Simulation summary

DFT-HSE06 gives ordered CdS₀.₆Se₀.₂Te₀.₂ (space group Imm2, orthorhombic) a K0 of 53 GPa.

SevenNet-0 (machine-learned potential) predicts that CuAu2PdIn (space group P3m1) has a K0 of 105 GPa.

SevenNet-l3i5 (machine-learned potential) predicts that TiNbCo₄Al₂ (space group Pmm2, orthorhombic) has a K0 of 184 GPa.

PET-OMat-S (machine-learned potential) predicts that ordered Sc₀.₅Ga₀.₂₅Al₀.₂₅N (space group P2/m, monoclinic) has a K0 of 202 GPa.

PET-OMat-S (machine-learned potential) gives Al3AsSb2 (space group P63mc) a K0 of 53 GPa.

PET-OMat-S (machine-learned potential) gives HfAg₃S₄ (space group P-43m, cubic) a K0 of 22 GPa.

PET-MAD-S 1.6 (machine-learned potential) gives La4Y4BiSb3 (space group I4mm) a K0 of 52 GPa.

DFT-HSE06 gives Nb₄Au₃ (space group P6/mmm, hexagonal) a K0 of 190 GPa.